Calculated properties

We ran r2SCAN+rVV10 on the reaction O-H* + Hf(MeCp)2Me2 → O-Hf(MeCp)Me2* + MeCpH (Hf(MeCp)2Me2 = dimethylbis(methylcyclopentadienyl)hafnium) on a-SiO2 (4.1 OH/nm²) (1.45 nm² supercell) (remark: this method missed its lab check on barriers; one patch of a glass that a learned potential made; the saddle may be that of another motion; the slab has a lower form) and found that its activation barrier relative to the adsorbed state is 1.23 eV and its energy of the transition state with respect to the separated reactants is 0.18 eV.
When the reaction F* + H* → HF(g) (recombinative desorption) at two neighbouring atoms of a step's edge (C-F and C-H) on otherwise H-passivated 4H-SiC(0001) surface with bilayer-high steps (2.62 nm² surface cell) is calculated with r2SCAN+rVV10 (remark: this method missed its lab check on barriers; a higher saddle may lie on the way; a spin crossing wasn't calculated; other bonds change too; the surface rearranged as it relaxed), the activation energy E_a is 3.17 eV.
When the reaction Ge2H6(g) + H* → GeH3* + GeH4(g) (exchange with a surface group; the molecule's Ge atom gives one of its own H atoms to the leaving group, and takes the surface's) at a surface Si atom on Si(001)-(2×1):H at an in-plane strain of −1.5% (2.29 nm² surface cell) is calculated with HSE06-D3(BJ)//r2SCAN+rVV10 (remark: not checked against measurements), the E_a from the adsorbed state is 1.86 eV, the E_TS − E(separated reactants) is 1.34 eV, the reverse activation energy from the adsorbed products is 1.82 eV and the overall energy barrier including desorption (largest rise from any state to a later one) is 1.86 eV.
We ran r2SCAN+rVV10 on the reaction Br* + H* → HBr(g) (recombinative desorption) at the two atoms of the upper terrace's last dimer (Ge-Br and Ge-H) on stepped silicon (001)-(2×1) surface, rebonded SB edge structure, all other surface sites capped by H (4.73 nm² surface cell) (remark: this method missed its lab check on barriers; a lower path may exist; the saddle may be that of another motion) and found that its activation energy E_a is 2.07 eV, its reverse activation energy from the adsorbed products is 0.01 eV and its overall energy barrier including desorption (largest rise from any state to a later one) is 2.35 eV.
When the reaction O-H* + WCl5 → O-WCl4* + HCl (first ligand exchange) on hydroxylated α-Al2O3(0001), with 15.3 bridging OH per nm² (1.37 nm² cell) is calculated with HSE06-D3(BJ)//r2SCAN+rVV10 (remark: r2SCAN+rVV10 missed its lab check on barriers; the saddle covers only part of the step), the E_a from the adsorbed state is 0.16 eV, the E_TS − E(separated reactants) is -1.62 eV and the overall energy barrier including desorption (largest rise from any state to a later one) is 0.83 eV.
When the etch step (*N)SiF3 + HF(g) + HF(g) → *NH + HF(g) + SiF4(g) (HF breaking the last Si-N back bond, with a second HF as the proton's relay; once the site has reacted with 2 HF) on non-crystalline Si3N4 with areal densities of 4.3 fluorine atoms/nm² and 4.3 NH groups/nm² (scission of the 1.68 Å bond at the Si with starting bonds Si-F 1.57, 1.57, 1.58 Å and Si-N 1.68 Å, in-plane cell area 1.16 nm²) is calculated with HSE06-D3(BJ)//r2SCAN+rVV10 (remark: r2SCAN+rVV10 missed its lab check on barriers; a higher saddle may lie on the way; a lower adsorbed state, with the proton already passed, may exist; its edge-sharing tetrahedra may be unusually reactive; one patch of a glass that a learned potential made; one site of one small amorphous model; the reference surface relaxed to a lower form; the surface is metastable, as it has a lower form), the E_a (from the adsorbed state) is 1.12 eV.
We ran rev-vdW-DF2//r2SCAN+rVV10 on the reaction [C4H10O3Si]H* + MoCl5 → [C4H10O3Si]MoCl4* + HCl at a full inhibitor layer of butyltrihydroxysilane (bound by Si(nBu)(OH)3 → SiC4H11O3* + ½ H2; 5.4 per nm²) on clean W(110) (1.48 nm² supercell) (remark: not checked against measurements; from a constrained structure, not a true saddle; the adsorbed precursor is ionized, so this holds only at about one per cell) and found that its activation barrier relative to the adsorbed state is 2.57 eV.
When the reaction O-H* + GeH4 → O-GeH3* + H2 on amorphous HfO2 with 6.7 OH per nm² (1.19 nm² cell) is calculated with optB88-vdW//r2SCAN+rVV10 (remark: r2SCAN+rVV10 missed its lab check on barriers; one patch of a glass that a learned potential made), the activation barrier relative to the adsorbed state is 1.52 eV and the energy of the transition state with respect to the separated reactants is 1.08 eV.
When the reaction Mo(CO)6 → Mo(CO)5* + CO on amorphous Si2N2O functionalized with NH2 at 1.7/nm², OH at 3.4/nm² and NH at 3.4/nm² (1.18 nm² supercell) is calculated with optB88-vdW//r2SCAN+rVV10 (remark: r2SCAN+rVV10 missed its lab check on barriers; its edge-sharing tetrahedra may be unusually reactive; one patch of a glass that a learned potential made; the slab has a lower form), the activation barrier relative to the adsorbed state is 1.16 eV and the energy of the transition state with respect to the separated reactants is 0.42 eV.
When the reaction iPrOH → C3H7O* + H* (by C-H scission; iPrOH = isopropanol) on clean Cu(111) (0.88 nm² supercell) is calculated with rev-vdW-DF2//r2SCAN+rVV10 (remark: r2SCAN+rVV10 missed its lab check on barriers; a structure isn't fully relaxed), the activation barrier relative to the adsorbed state is 1.34 eV and the energy of the transition state with respect to the separated reactants is 0.82 eV.